Formula	Case	Functional	Remark	PKa at 25 °C
H⁺ release from aqueous [Ca(C₄H₅O₆)(H₂O)₇]⁺ yielding dissolved [Ca(C₄H₄O₆)(H₂O)₅] plus 2 H₂O	ligand, in any protonation state: L-tartrate	r2SCAN-D4/SMD//B3LYP-D4 with 12 explicit outer waters	the same calculation in ωB97M-V/SMD missed its lab check; the method's mean absolute error on like measurements is 2.6 log units	-2.4
[B(C₆H₅O₂)(OH)₂] = [B(C₆H₄O₂)(OH)₂]⁻ + H⁺ in aqueous solution	ligand, in any protonation state: catecholate	r2SCAN-D4/SMD//B3LYP-D4 with no outer waters and a literature proton hydration energy	the same calculation in ωB97M-V/SMD missed its lab check; the method's mean absolute error on like measurements is 4.0 log units	2.4
the aqueous equilibrium [Zn(CH2N5)2(H2O)4] ⇌ [Zn(CH2N5)2(OH)(H2O)]⁻ + 2 H2O + H⁺	ligand, in any protonation state: 5-aminotetrazolate	r2SCAN-D4/SMD//B3LYP-D4 with 12 explicit outer waters	the same calculation in ωB97M-V/SMD missed its lab check; the method's mean absolute error on like measurements is 2.6 log units	6.4
dissociation of aqueous [Pt(C₂H₇NO)(H₂O)₂]²⁺ into [Pt(C₂H₆NO)(H₂O)₂]⁺ and H⁺	ligand, in any protonation state: ethanolamine	r2SCAN-D4/SMD//B3LYP-D4 with 12 explicit outer waters	the same calculation in ωB97M-V/SMD missed its lab check; the method's mean absolute error on like measurements is 2.6 log units	1.6